DFT results

| compound | symmetry | method | result |
|---|---|---|---|
| C₁₂H₁₃N₃O₂S | P1̄ | r²SCAN+rVV10 | average electron effective mass 1.90 m0 |
| ScCo5Zn7 | Imm2 | r²SCAN+SOC | spin magnetization μ₀M 0.50 T |
| Ac₂SmTl₃Se₆ | C2/m | r²SCAN+rVV10 | electron effective mass me* at 2° from a 0.53 m0; electron mass parallel to the b-axis 0.96 m0; electron effective mass at 2° from c* 1.6 m0 |
| Ru6AlSi5 | Immm | DFT (r2SCAN) | imaginary part of the interband dielectric function at 3 eV 14; imaginary part of the interband dielectric function at 5 eV 7.6 |